We ran G0W0+BSE on Li2PbGeSeS3 (Cm) and found that its refractive index at 589 nm with excitons is 3.083.
We ran DFT-LDA on davemaoite (calcium metasilicate) (No. 221) (+2% [001] uniaxial strain) and found that its lowest optical phonon at the zone centre (negative if imaginary) is 206.4 cm⁻¹, its mean electronic relative permittivity is 3.825, its long-wavelength refractive index (mean over directions) is 1.956 and its birefringence (extraordinary less ordinary index) is 0.010. As measured, unstrained CaSiO3 (phase not stated) has a refractive index of 1.62. As measured, unstrained CaSiO3 (wollastonite, P-1) has a size of the birefringence of 0.014 (at 589 nm, gamma minus alpha).